{"compound": "K3Pa2PuSe6", "space_group": "C2/m, no. 12", "method": "r2SCAN+rVV10", "mean Bader charge on potassium atoms [e]": 0.79, "mean Bader charge on protactinium atoms [e]": 1.95, "mean Bader charge on plutonium atoms [e]": 1.54, "mean Bader charge on selenium atoms [e]": -1.30}
{"compound": "PdAu4In2", "space_group": "Cmmm", "method": "r²SCAN", "mean Bader charge on palladium atoms [e]": -0.24, "mean Bader charge on gold atoms [e]": -0.37, "mean Bader charge on indium atoms [e]": 0.86}
{"compound": "Ba5Ge4", "space_group": "C2/m, no. 12", "method": "r²SCAN", "mean Bader charge on barium atoms [e]": 1.11, "mean Bader charge on germanium atoms [e]": -1.39}
{"compound": "cubic K2ReCl6", "method": "r2SCAN+rVV10", "mean Bader charge on potassium atoms [e]": 0.89, "mean Bader charge on rhenium atoms [e]": 1.81, "mean Bader charge on chlorine atoms [e]": -0.60}
{"compound": "C34H18O20Sr5", "space_group": "P-1, no. 2", "method": "r2SCAN+rVV10", "mean Bader charge on strontium atoms [e]": 1.70, "mean Bader charge on hydrogen atoms [e]": 0.06, "mean Bader charge on carbon atoms [e]": 0.49, "mean Bader charge on oxygen atoms [e]": -1.31}
{"compound": "V4Al41", "space_group": "F-43m", "method": "r²SCAN", "mean Bader charge on vanadium atoms [e]": -0.44, "mean Bader charge on aluminum atoms [e]": 0.04}
{"compound": "Ba4IrBr4", "space_group": "C2/m, no. 12", "method": "r2SCAN+rVV10", "mean Bader charge on barium atoms [e]": 1.32, "mean Bader charge on iridium atoms [e]": -1.99, "mean Bader charge on bromine atoms [e]": -0.82}
{"compound": "TaNb", "space_group": "P2_1/m, no. 11", "method": "r²SCAN", "mean Bader charge on tantalum atoms [e]": -0.10, "mean Bader charge on niobium atoms [e]": 0.10}
{"compound": "GaI", "space_group": "I4/mmm, no. 139", "method": "r2SCAN+rVV10", "mean Bader charge on gallium atoms [e]": 0.53, "mean Bader charge on iodine atoms [e]": -0.53}
{"compound": "Ca2Pd5SnGe2", "space_group": "P4/mbm, no. 127", "method": "r²SCAN", "mean Bader charge on calcium atoms [e]": 1.41, "mean Bader charge on palladium atoms [e]": -0.64, "mean Bader charge on tin atoms [e]": 0.44, "mean Bader charge on germanium atoms [e]": -0.02}
{"compound": "La3MgIn2", "space_group": "P-3m1, no. 164", "method": "r²SCAN", "mean Bader charge on lanthanum atoms [e]": 1.08, "mean Bader charge on magnesium atoms [e]": -0.10, "mean Bader charge on indium atoms [e]": -1.57}
{"compound": "ZrCo6Ge6", "space_group": "P6/mmm, no. 191", "method": "r²SCAN", "mean Bader charge on zirconium atoms [e]": 1.59, "mean Bader charge on cobalt atoms [e]": -0.18, "mean Bader charge on germanium atoms [e]": -0.09}
{"compound": "V4CuAuC2", "space_group": "P-6m2", "method": "r²SCAN", "mean Bader charge on vanadium atoms [e]": 1.28, "mean Bader charge on copper atoms [e]": -0.66, "mean Bader charge on gold atoms [e]": -0.84, "mean Bader charge on carbon atoms [e]": -1.82}
{"compound": "Ta7Mo5", "space_group": "Cmmm, no. 65", "method": "r²SCAN", "mean Bader charge on tantalum atoms [e]": 0.26, "mean Bader charge on molybdenum atoms [e]": -0.37}
{"compound": "Mn5Pd6Ga", "space_group": "Immm, no. 71", "method": "r²SCAN", "mean Bader charge on manganese atoms [e]": 0.80, "mean Bader charge on palladium atoms [e]": -0.73, "mean Bader charge on gallium atoms [e]": 0.42}
{"compound": "Y4IrAg3", "space_group": "P4/mmm, no. 123", "method": "r²SCAN", "mean Bader charge on yttrium atoms [e]": 1.62, "mean Bader charge on iridium atoms [e]": -2.05, "mean Bader charge on silver atoms [e]": -1.48}
{"compound": "LiRuCl6", "space_group": "C2/m, no. 12", "method": "r2SCAN+rVV10", "mean Bader charge on lithium atoms [e]": 0.91, "mean Bader charge on ruthenium atoms [e]": 1.57, "mean Bader charge on chlorine atoms [e]": -0.41}
{"compound": "Y3CoAl3", "space_group": "C2/m, no. 12", "method": "r²SCAN", "mean Bader charge on yttrium atoms [e]": 1.45, "mean Bader charge on cobalt atoms [e]": -2.35, "mean Bader charge on aluminum atoms [e]": -0.67}
{"compound": "Ba2Ir3ZnSn4", "space_group": "P-4m2", "method": "r²SCAN", "mean Bader charge on barium atoms [e]": 1.28, "mean Bader charge on iridium atoms [e]": -1.29, "mean Bader charge on zinc atoms [e]": 0.00, "mean Bader charge on tin atoms [e]": 0.33}
{"compound": "Mg2HfRh4Ga", "space_group": "P4/mmm, no. 123", "method": "r²SCAN", "mean Bader charge on magnesium atoms [e]": 1.59, "mean Bader charge on hafnium atoms [e]": 1.65, "mean Bader charge on rhodium atoms [e]": -1.31, "mean Bader charge on gallium atoms [e]": 0.41}
{"compound": "Y5Cu2Ag", "space_group": "I4/mcm", "method": "r²SCAN", "mean Bader charge on yttrium atoms [e]": 1.28, "mean Bader charge on copper atoms [e]": -2.04, "mean Bader charge on silver atoms [e]": -2.21}
{"compound": "Y3ZnC", "space_group": "Pm-3m, no. 221", "method": "r²SCAN", "mean Bader charge on yttrium atoms [e]": 1.53, "mean Bader charge on zinc atoms [e]": -2.15, "mean Bader charge on carbon atoms [e]": -2.43}
{"compound": "Rb2Th2Se5", "space_group": "Cmce, no. 64", "method": "r2SCAN+rVV10", "mean Bader charge on rubidium atoms [e]": 0.80, "mean Bader charge on thorium atoms [e]": 2.22, "mean Bader charge on selenium atoms [e]": -1.21}
{"compound": "SrPtAsO6", "space_group": "P312, no. 149", "method": "r²SCAN", "mean Bader charge on strontium atoms [e]": 1.72, "mean Bader charge on platinum atoms [e]": 1.80, "mean Bader charge on arsenic atoms [e]": 2.83, "mean Bader charge on oxygen atoms [e]": -1.06}